Calculated properties

crystal; symmetry; method; density of states at the Fermi level with spin-orbit coupling [per eV per atom]
Y₃IrPd₂In₃; P6̄2m; r2SCAN; 0.72